Calculated properties

clean Ru(0001) surface, band of the rock of CH2 bonded to C and three Ru (2 modes per cell) at the reacting site after the step ZnEt* → Zn* + Et* (earlier: ZnEt2 dissociates at its bond to Et), in-plane cell area of 1.0 nm²; rev-vdW-DF2 (remark: such values missed their lab check in r2SCAN+rVV10; the product may have lower forms); intensity-weighted band centre (harmonic) 594 cm-1
Ga2O3 with an amorphous structure, Ga atom (bonded to 5 O; to 6 O without the defect; 2.92 Å from the defect) at interstitial H (charge -1; as a hydroxyl; nearest metals Ga at 2.3 Å, Ga at 2.3 Å, Ga at 2.4 Å, Ga at 2.5 Å and Ga at 2.9 Å); r²SCAN (remark: such values missed their lab check; a learned potential made the glass; metals trap two of the electrons; includes a lasting rearrangement of the glass); ⁷¹Ga quadrupolar coupling constant C_Q -6.7 MHz; η (EFG) 0.84
step in which adsorbed CH3OH and adsorbed F react to give adsorbed CH3O and adsorbed HF on Ir(100); optB88-vdW//rev-vdW-DF2 (remark: the same calculation in rev-vdW-DF2 missed its lab check; a lower minimum lies just before the saddle; the top lies below the separated reactants or products); E_TS − E_IS, with the reactants adsorbed separately as the initial state -0.06 eV
AlN(10-10) (clean surface), Ta atom (in C8H24N4Ta; bonded to 4 N, and to N of the surface) of reacted Ta(NMe2)5 (split into C8H24N4Ta (on Al and N) and C2H6N (on Al)), surface coverage 0.59 nm⁻²; r²SCAN on r²SCAN+rVV10 geometries (remark: other products may be lower); ground-state q_Bader(Ta) 2.53 e
interstitial H in a stack of amorphous HfO2 between Ru(0001) electrodes, 4.2 Å from the electrode's outer plane at interface 1, in the amorphous HfO2, 10.5×10¹³ per cm²; HSE06 (remark: one site in one model; run without spin; only one void was searched; not checked against measurements); E^f at E_F of the metal electrode, vs. H2 molecules -0.22 eV
gas-phase abstraction SiH(N(CH3)2)3 + NH2 → SiH(N(CH2)(CH3))(N(CH3)2)2 + NH3; transition-state theory with Eckart tunneling on r²SCAN-D4//ωB97X-D3(BJ); log10 of the bimolecular rate constant in cm³/(molecule·s) at 100 °C (high-pressure limit) -11.2; log10 of the bimolecular rate constant in cm³/(molecule·s) at 200 °C (high-pressure limit) -11.6; log10 of the bimolecular rate constant in cm³/(molecule·s) at 300 °C (high-pressure limit) -11.8; log10 of the bimolecular rate constant in cm³/(molecule·s) at 400 °C (high-pressure limit) -11.9
amorphous indium gallium oxide with an atomic In:Ga ratio of 1:5, 108 O atoms, quenched structure 3, no defects; r²SCAN (remark: not checked against measurements; a learned potential made the glass); std dev of initial-state ΔBE(O 1s) over atomic sites 0.37 eV; min. O 1s ΔE_B (initial state, vs. mean) -1.08 eV; maximum initial-state O 1s binding-energy shift relative to the mean over these atoms 0.94 eV
interstitial H defect near the a-SiO2/β-Ga2O3 interface with (-201) orientation, 5.9 Å inside a-SiO2 from interface 2, coordinated by 1 O (q = +1) or 1 Si (q = -1); HSE06 (remark: one site in one model; a metastable level; includes a wider rearrangement of the stack; not converged with the cell's size; this method missed its lab check; includes rebonding); mass-weighted structural difference between the equilibrium geometries in charge states 0 and -1 19.3 amu^½ Å
bare monoclinic ZrO2(-111), F atom (bonded to C, and to Zr of the surface; F-C 1.44 Å, F-surface Zr 2.56 Å; one of 2 alike) of intact adsorbed hexafluorobutadiene, coverage 0.75 per nm²; PBEsol ΔSCF on r²SCAN+rVV10 geometries (remark: not checked against measurements; at best metastable, as a reacted form is lower); F 1s binding energy shift with respect to the mean F bonded to C in the free C4F6 molecule (2 atoms) -2.51 eV
WOF4(g) + (CH3)2NNH2(g) → WO(CH3N(CH3)NH)F3(g) + HF(g); ωB97M-V//ωB97X-D3(BJ) (remark: this method missed its lab check on transition metals' reaction enthalpies); enthalpy of reaction at 298 K 2.2 kJ/mol; Δ_rG(100 °C, 1 bar) 15.3 kJ/mol; Δ_rG(200 °C, 1 bar) 18.7 kJ/mol; Δ_rG(300 °C, 1 bar) 22.0 kJ/mol; Δ_rG(400 °C, 1 bar) 25.1 kJ/mol
amorphous CaMgSi2O6, reaction Si-O + NH3 → Si-NH2 + H-O of one molecule with one Si-O bond, at one 1.68 Å bond picked as typical, with the attacked Si bonded to 4 O, and the leaving O to 2 Si and 1 Ca at angles of 89° and 124° to the bond, in the product; r²SCAN+rVV10 (remark: a learned potential made the glass; other bonds change too); internuclear distance r between the attacked silicon and the leaving oxygen 3.37 angstrom; Si···N separation of the attacked centre and the guest molecule's N 1.77 angstrom; distance between the attacking molecule's nitrogen and the transferring hydrogen 2.40 angstrom; r(leaving O···transferred H) 0.97 angstrom
elementary step CH2NCCH* → CHCN* + CH2* over Al/Cu-terminated CuAl2(101) (θ phase); RPBE//rev-vdW-DF2; reaction barrier measured from the adsorbed reactant 0.97 eV; transition-state energy referenced to the vapour-phase reactant -0.66 eV
polar Pca2₁ phase of ZrO2 with 6.25 cat.% La and compensating vacancies on 1.56% of O sites, (001) thin film, in-plane biaxial strain 0%, one Zr30La2O63 quasirandom supercell, homogeneous ferroelectric switching along the Pbcm path in which O²⁻ penetrates the cation planes; r²SCAN (remark: not checked against measurements); energy barrier for polarization reversal 137.7 meV per formula unit; energy of the switched state relative to the initial state, with the dopant sites unchanged 5.4 meV per formula unit; spontaneous polarization P_s (half the switched charge along c) 67.0 μC cm⁻²
amorphous In-Ga-Zn oxide (In:Ga:Zn = 5:1:6), Zn atom (bonded to 4 O; 3.66 Å from the defect) at an O vacancy with one H 2.5 Å away (charge -1; as H on metal; the missing O was bonded to 3 In; the metals nearest to the vacant site are In at 1.9 Å, In at 2.2 Å, In at 2.4 Å, In at 2.5 Å and Ga at 3.6 Å); r²SCAN (remark: not checked against measurements; a learned potential made the glass; it may ionize in a larger cell; metals trap two of the electrons, and in HSE06 such forms are almost never as stable as charge +1; includes a lasting rearrangement of the glass; without the cell's charged background, about 0.2 eV higher per unit of positive charge; with the core hole its sign may differ); Zn 1s binding energy shift without final-state effects, relative to the Zn average in the defect-free film 0.01 eV; initial-state Zn 1s core-level binding energy shift relative to the same atom in the defect-free structure -0.02 eV
bare Si(100) slab with p(2×2) dimer buckling, C atom (bonded to 3 H and N; one of 4 alike) of intact adsorbed Zr(NEtMe)4, surface coverage 0.42 nm⁻²; HSE06 ΔSCF on r²SCAN+rVV10 geometries (remark: its lab check passed, but had no case like this; partly dissociated, with a bond stretched by over 18%); C 1s core ionization energy (relative to the vacuum level of the surface with no adsorbate, calibrated using one experimental peak) 290.85 eV
RuSi (space group Pm-3m, #221), vacancy-assisted Hf migration, substituting for Si, as a complex with a vacant Si site; r²SCAN (remark: not checked against measurements); vacancy–solute binding energy, positive for attraction 0.10 eV